Simulation summary

| formula | symmetry | system | theory | remark | result |
|---|---|---|---|---|---|
| hexagonal ruthenium (Ru) | P6₃/mmc | growth-type intrinsic stacking fault (I1) on (0001), stretched by 3% perpendicular to the plane, with the work term for that constant stress included | r²SCAN | not checked against measurements | fault energy 282 mJ/m² |
| amorphous InGaZnO4 (cooled at 3 K/ps) | - | O atom (of those within 4 Å) whose 1s level changes most at an O vacancy (charge +2) | r²SCAN with a full core hole | such values missed their lab check; a learned potential made the glass; some sites aren't minima in HSE06; some sites include a lasting rearrangement of the glass | shift of the centroid of the O K-edge absorption (relative to the same atom without the defect, mean over 16 sites) -0.07 eV; shift of the centroid of the O K-edge absorption (relative to the same atom without the defect, lowest of 16 sites) -0.52 eV; shift of the centroid of the O K-edge absorption (relative to the same atom without the defect, highest of 16 sites) 0.22 eV; scatter (1σ) of the shift of the centroid of the O K-edge absorption (over 16 sites) 0.21 eV |
| gaseous LuH3 | - | - | PBE0-D3(BJ) | - | Lu-H distance (centre to ligand) 1.938 Å; intrinsic atomic orbital charge on the central Lu 1.31 e; Bader charge on the central Lu 1.99 e |
| zinc-blende SiGe | F-43m | Nb on Si's site, an ordered alloy, net spin 1 μB at charge 0 and 2 μB at charge -1 | r²SCAN + one-dimensional multiphonon theory with HSE06 coupling | other routes probably dominate; such values missed their lab check badly, and real capture can be far faster | direct multiphonon capture cross-section at 300 K (hole capture at charge -1) 2.2e-24 cm² |